Calculations on Ga2SeO5 (Immm) with r2SCAN+rVV10 yield a net spin moment of 0.00 μ_B/atom. Calculations on ScHf2N (P3m1) with r2SCAN yield a net spin moment of 0.00 μ_B/atom. With r2SCAN, we obtain for Mg2Cr5C3 (R3m) a net spin moment of 0.20 μ_B/atom. With r2SCAN, we obtain for SrPtS3 (Pnma) a net spin moment of 0.00 μ_B/atom. Calculations on filled skutterudite NaFe4Sb12 with r2SCAN yield a net spin moment of 0.00 μ_B/atom. Calculations on NbV2O7 (Pa-3) with r2SCAN (remark: the magnetic order is undecided) yield a net spin moment of 0.08 μ_B/atom. With r2SCAN, we obtain for BaRuF5 (P2_1/c) (remark: the magnetic order is undecided) a net spin moment of 0.00 μ_B/atom. Calculations on Ga(CO3)F (P2_1/c) with r2SCAN yield a net spin moment of 0.00 μ_B/atom. With r2SCAN, we obtain for AgGeF3 (P3) a net spin moment of 0.00 μ_B/atom. With r2SCAN, we obtain for Sc3TiN4 (Cmmm) a net spin moment of 0.00 μ_B/atom. Calculations on Mg4Co8Si16O39(CN)F9 (P1) with r2SCAN+U+rVV10 (remark: the magnetic order is undecided) yield a net spin moment of 0.31 μ_B/atom. With r2SCAN+rVV10, we obtain for GeMoO5 (Cc) a net spin moment of 0.00 μ_B/atom. With r2SCAN, we obtain for Nb8Fe7IrSb8 (F-43m) a net spin moment of 0.00 μ_B/atom. With r2SCAN, we obtain for GaSi5 (Imm2) a net spin moment of 0.00 μ_B/atom. Calculations on Rb2PaTiTe6 (Fm-3m) with r2SCAN+rVV10 yield a net spin moment of 0.00 μ_B/atom. With r2SCAN, we obtain for FeGa2Sn (P-421m) (remark: the magnetic order is undecided) a net spin moment of 0.29 μ_B/atom.